Computed values

Q: What does r²SCAN+rVV10 give for the reaction [C2H5O]* + HfCl4 → Cl* + [C2H5O]HfCl3* at a full inhibitor layer of ethanol (bound by EtOH → C2H5O* + ½ H2; 5.7 per nm²), less one molecule per cell, on clean Ru(0001) surface (1.57 nm² cell) (remark: not checked against measurements)?
A: The reaction energy from the separated reactants to the adsorbed products is -3.30 eV.